Relaxed structures from a DFT study of F at the coincidence interface of Cu(111) with Ti(0001)

They can include metastable forms and reference structures, such as a clean host or a free molecule. Learned potentials proposed many of the starting structures, and made any amorphous part.

A slab (Cu84FTi36, net moment 8.9 μB), relaxed in r2SCAN with the first 21 atoms held:
121
Lattice="7.5846 4.379 0 -7.5846 4.379 0 0 0 34.55" pbc="T T F"
Ti -0.796 1.485 13.37
Ti -3.325 2.944 13.371
Ti 1.732 2.944 13.371
Ti -5.853 4.404 13.387
Ti -0.796 4.404 13.387
Ti 4.26 4.404 13.387
Ti -3.324 5.863 13.37
Ti 1.732 5.863 13.37
Ti -0.796 7.323 13.371
Cu -2.06 2.221 15.617
Cu 0.474 2.211 15.617
Cu 2.997 2.221 15.617
Cu -3.33 4.401 15.617
Cu 1.726 4.401 15.617
Cu 6.783 4.401 15.617
Cu -2.054 6.59 15.617
Cu 0.468 6.6 15.617
Cu 3.002 6.59 15.617
Cu -5.853 4.404 15.825
Cu -0.796 4.404 15.825
Cu 4.26 4.404 15.825
F -0.795 1.481 5.14
Ti 0.029 0.047 6.435
Ti -2.452 1.489 6.43
Ti 0.035 2.917 6.428
Ti -5.018 2.927 6.489
Ti 2.566 4.418 6.495
Ti 0.065 5.864 6.491
Ti -2.497 4.422 6.563
Ti -4.985 5.865 6.557
Ti -2.491 7.298 6.555
Ti -0.797 1.487 8.694
Ti -3.334 2.921 8.692
Ti 1.716 2.957 8.691
Ti -5.863 4.387 8.687
Ti -0.774 4.396 8.687
Ti 4.259 4.421 8.686
Ti 1.732 5.865 8.702
Ti -0.777 7.323 8.691
Ti -3.325 5.866 8.754
Ti -2.498 1.468 11.14
Ti -5.015 2.964 11.143
Ti 0.043 2.966 11.139
Ti -7.516 4.395 11.14
Ti 2.597 4.396 11.143
Ti 0.031 5.847 11.143
Ti 5.102 2.969 11.153
Ti -2.457 4.391 11.153
Ti -5.031 5.847 11.153
Cu -0.792 1.486 17.744
Cu -3.32 5.865 17.744
Cu 1.736 5.865 17.744
Cu 1.736 1.506 17.784
Cu -4.569 3.666 17.784
Cu -2.073 3.666 17.786
Cu 0.488 3.666 17.784
Cu 2.983 3.666 17.786
Cu 5.544 3.666 17.784
Cu -0.792 5.884 17.785
Cu 4.264 5.885 17.785
Cu 0.455 8.045 17.786
Cu 0.47 0.758 19.836
Cu -0.792 2.943 19.836
Cu 4.265 2.943 19.836
Cu -4.583 5.137 19.836
Cu -2.058 5.137 19.836
Cu 0.474 5.137 19.836
Cu 2.998 5.137 19.836
Cu 5.53 5.137 19.836
Cu 1.736 7.322 19.836
Cu -3.321 2.947 19.854
Cu 1.736 2.946 19.854
Cu -0.793 7.325 19.854
Cu -2.056 2.215 21.907
Cu 0.47 2.215 21.907
Cu 3.001 2.215 21.907
Cu -5.849 4.405 21.903
Cu -3.321 4.407 21.907
Cu -0.793 4.405 21.903
Cu 1.735 4.407 21.907
Cu 4.264 4.405 21.903
Cu 6.792 4.407 21.907
Cu -2.058 6.594 21.907
Cu 0.473 6.594 21.907
Cu 2.998 6.594 21.907
Cu -0.79 1.488 23.973
Cu 1.738 1.488 23.971
Cu -4.582 3.678 23.971
Cu -2.054 3.677 23.971
Cu 0.474 3.678 23.971
Cu 3.002 3.677 23.971
Cu 5.53 3.678 23.971
Cu -3.318 5.867 23.973
Cu -0.79 5.867 23.971
Cu 1.738 5.867 23.973
Cu 4.266 5.867 23.971
Cu 0.474 8.056 23.971
Cu 0.477 0.76 26.031
Cu -3.315 2.949 26.031
Cu -0.787 2.949 26.031
Cu 1.741 2.949 26.031
Cu 4.269 2.949 26.031
Cu -4.579 5.139 26.031
Cu -2.051 5.139 26.031
Cu 0.477 5.139 26.031
Cu 3.005 5.139 26.031
Cu 5.533 5.139 26.031
Cu -0.787 7.328 26.031
Cu 1.741 7.328 26.031
Cu -2.051 2.219 28.073
Cu 0.477 2.219 28.073
Cu 3.005 2.219 28.073
Cu -5.844 4.409 28.073
Cu -3.315 4.409 28.073
Cu -0.787 4.409 28.073
Cu 1.741 4.409 28.073
Cu 4.269 4.409 28.073
Cu 6.797 4.409 28.073
Cu -2.051 6.598 28.073
Cu 0.477 6.598 28.073
Cu 3.005 6.598 28.073

A slab (Cu84FTi36, net moment 9.8 μB), relaxed in r2SCAN with the first 21 atoms held:
121
Lattice="7.5846 4.379 0 -7.5846 4.379 0 0 0 34.55" pbc="T T F"
Ti -0.796 1.485 13.37
Ti -3.325 2.944 13.371
Ti 1.732 2.944 13.371
Ti -5.853 4.404 13.387
Ti -0.796 4.404 13.387
Ti 4.26 4.404 13.387
Ti -3.324 5.863 13.37
Ti 1.732 5.863 13.37
Ti -0.796 7.323 13.371
Cu -2.06 2.221 15.617
Cu 0.474 2.211 15.617
Cu 2.997 2.221 15.617
Cu -3.33 4.401 15.617
Cu 1.726 4.401 15.617
Cu 6.783 4.401 15.617
Cu -2.054 6.59 15.617
Cu 0.468 6.6 15.617
Cu 3.002 6.59 15.617
Cu -5.853 4.404 15.825
Cu -0.796 4.404 15.825
Cu 4.26 4.404 15.825
Ti -2.48 1.487 6.492
Ti 2.576 1.487 6.492
Ti -5.008 2.94 6.488
Ti 0.048 2.94 6.488
Ti -7.54 4.403 6.492
Ti -2.484 4.404 6.493
Ti 2.572 4.404 6.492
Ti 0.048 5.866 6.492
Ti -2.479 7.319 6.488
Ti -0.795 1.486 8.693
Ti -3.326 2.943 8.693
Ti 1.73 2.943 8.693
Ti -5.851 4.402 8.688
Ti -0.795 4.402 8.688
Ti 4.262 4.402 8.688
Ti -3.323 5.865 8.694
Ti 1.733 5.865 8.694
Ti -0.798 7.322 8.693
Ti -2.491 1.467 11.145
Ti -5.017 2.959 11.144
Ti 0.039 2.959 11.144
Ti 5.096 2.959 11.145
Ti -7.519 4.402 11.145
Ti -2.463 4.402 11.145
Ti 2.594 4.401 11.145
Ti -5.019 5.846 11.145
Ti 0.037 5.846 11.145
Cu -0.791 1.487 17.743
Cu -3.32 5.867 17.743
Cu 1.737 5.867 17.744
Cu 1.737 1.507 17.785
Cu -4.568 3.668 17.784
Cu -2.072 3.668 17.789
Cu 0.489 3.668 17.785
Cu 2.984 3.668 17.784
Cu 5.545 3.667 17.784
Cu -0.791 5.886 17.785
Cu 4.266 5.886 17.784
Cu 0.455 8.046 17.785
Cu 0.472 0.76 19.836
Cu -0.788 2.945 19.838
Cu 4.266 2.946 19.835
Cu -4.58 5.14 19.837
Cu -2.056 5.141 19.838
Cu 0.476 5.14 19.837
Cu 3.001 5.139 19.835
Cu 5.532 5.14 19.837
Cu 1.739 7.326 19.835
Cu -3.32 2.948 19.855
Cu 1.738 2.95 19.853
Cu -0.79 7.328 19.853
Cu -2.052 2.221 21.907
Cu 0.477 2.217 21.909
Cu 3.005 2.219 21.907
Cu -5.845 4.409 21.902
Cu -3.316 4.411 21.907
Cu -0.79 4.409 21.902
Cu 1.739 4.411 21.906
Cu 4.267 4.41 21.902
Cu 6.795 4.412 21.907
Cu -2.054 6.603 21.909
Cu 0.476 6.598 21.906
Cu 2.998 6.596 21.909
Cu -0.785 1.498 23.971
Cu 1.752 1.487 23.977
Cu -4.573 3.681 23.97
Cu -2.049 3.683 23.977
Cu 0.475 3.68 23.969
Cu 3.008 3.683 23.966
Cu 5.535 3.694 23.977
Cu -3.309 5.87 23.971
Cu -0.789 5.87 23.97
Cu 1.735 5.867 23.98
Cu 4.272 5.877 23.97
Cu 0.479 8.062 23.965
Cu 0.481 0.765 26.014
Cu 1.745 2.957 26.014
Cu 4.274 2.955 26.014
Cu 0.465 5.135 26.049
Cu 3.012 5.144 26.014
Cu -0.781 7.332 26.014
Cu 1.747 7.335 26.014
Cu -3.303 2.959 26.052
Cu -0.789 2.959 26.052
Cu -4.557 5.136 26.05
Cu -2.046 5.137 26.052
Cu 5.539 5.164 26.051
Cu 0.517 2.206 28.043
Cu -2.046 6.644 28.043
Cu 2.977 6.585 28.043
Cu -2.044 2.152 28.118
Cu 3.009 2.241 28.062
Cu -5.852 4.409 28.062
Cu 1.761 4.409 28.062
Cu 4.263 4.406 28.062
Cu 6.815 4.405 28.062
Cu -3.373 4.453 28.117
Cu -0.718 4.452 28.116
Cu 0.485 6.62 28.062
F -2.047 3.683 29.484

A slab (Cu84FTi36, net moment 9.8 μB), relaxed in r2SCAN with the first 21 atoms held:
121
Lattice="7.5846 4.379 0 -7.5846 4.379 0 0 0 34.55" pbc="T T F"
Ti -0.796 1.485 13.37
Ti -3.325 2.944 13.371
Ti 1.732 2.944 13.371
Ti -5.853 4.404 13.387
Ti -0.796 4.404 13.387
Ti 4.26 4.404 13.387
Ti -3.324 5.863 13.37
Ti 1.732 5.863 13.37
Ti -0.796 7.323 13.371
Cu -2.06 2.221 15.617
Cu 0.474 2.211 15.617
Cu 2.997 2.221 15.617
Cu -3.33 4.401 15.617
Cu 1.726 4.401 15.617
Cu 6.783 4.401 15.617
Cu -2.054 6.59 15.617
Cu 0.468 6.6 15.617
Cu 3.002 6.59 15.617
Cu -5.853 4.404 15.825
Cu -0.796 4.404 15.825
Cu 4.26 4.404 15.825
Ti 0.044 0.026 6.496
Ti -2.48 1.488 6.495
Ti 2.576 1.488 6.495
Ti -5.008 2.942 6.492
Ti 0.048 2.942 6.492
Ti -2.485 4.405 6.496
Ti 2.572 4.405 6.496
Ti 0.048 5.867 6.495
Ti -2.48 7.321 6.492
Ti -0.795 1.487 8.696
Ti -3.327 2.944 8.696
Ti 1.73 2.944 8.696
Ti -5.851 4.403 8.691
Ti -0.795 4.403 8.691
Ti 4.262 4.403 8.691
Ti -3.323 5.867 8.697
Ti 1.733 5.866 8.697
Ti -0.798 7.323 8.696
Ti -2.491 1.468 11.146
Ti -5.018 2.959 11.145
Ti 0.039 2.96 11.146
Ti 5.095 2.959 11.145
Ti -7.519 4.402 11.146
Ti -2.463 4.402 11.146
Ti 2.594 4.402 11.146
Ti -5.019 5.847 11.146
Ti 0.037 5.847 11.146
Cu -0.793 1.486 17.744
Cu -3.32 5.865 17.744
Cu 1.735 5.865 17.743
Cu 1.736 1.505 17.786
Cu -4.569 3.666 17.784
Cu -2.074 3.666 17.785
Cu 0.487 3.666 17.784
Cu 2.983 3.666 17.786
Cu 5.544 3.666 17.784
Cu -0.792 5.884 17.784
Cu 4.264 5.885 17.784
Cu 0.455 8.045 17.787
Cu 0.47 0.758 19.837
Cu -0.792 2.945 19.837
Cu 4.264 2.943 19.835
Cu -4.581 5.136 19.837
Cu -2.058 5.137 19.834
Cu 0.474 5.138 19.837
Cu 2.998 5.137 19.834
Cu 5.529 5.137 19.837
Cu 1.737 7.322 19.837
Cu -3.32 2.946 19.854
Cu 1.736 2.948 19.855
Cu -0.793 7.325 19.855
Cu -2.054 2.215 21.906
Cu 0.47 2.216 21.908
Cu 3 2.215 21.907
Cu -5.849 4.406 21.904
Cu -3.319 4.406 21.907
Cu -0.792 4.409 21.903
Cu 1.735 4.41 21.907
Cu 4.262 4.404 21.903
Cu 6.793 4.408 21.908
Cu -2.061 6.593 21.907
Cu 0.473 6.596 21.907
Cu 3.002 6.593 21.907
Cu -0.786 1.487 23.978
Cu 1.736 1.486 23.976
Cu -4.581 3.678 23.969
Cu -2.045 3.675 23.97
Cu 0.475 3.679 23.969
Cu 2.995 3.675 23.971
Cu 5.53 3.678 23.969
Cu -3.324 5.862 23.973
Cu -0.79 5.875 23.971
Cu 1.74 5.876 23.972
Cu 4.274 5.863 23.971
Cu 0.475 8.06 23.976
Cu -3.311 2.947 26.011
Cu -0.774 2.943 26.045
Cu 1.729 2.942 26.045
Cu 4.265 2.947 26.012
Cu -4.592 5.133 26.045
Cu -2.051 5.14 26.012
Cu 0.477 5.144 26.012
Cu 3.006 5.138 26.012
Cu 5.546 5.132 26.045
Cu -0.787 7.343 26.046
Cu 1.742 7.343 26.045
Cu 0.477 0.76 26.062
Cu -2.08 2.237 28.048
Cu 3.034 2.237 28.048
Cu 0.477 6.565 28.048
Cu 0.476 2.276 28.123
Cu -5.795 4.38 28.122
Cu -3.303 4.41 28.06
Cu -0.794 4.42 28.059
Cu 1.747 4.42 28.06
Cu 4.257 4.41 28.06
Cu 6.75 4.382 28.123
Cu -2.057 6.588 28.06
Cu 3.011 6.588 28.059
F 0.479 0.763 29.526
